Computed values

Calculations on Fe substituting for Mg in Mg3N2 (Ia-3) (1 in 24) with DFT (PBEsol) yield a substitutional energy of 2.5 eV.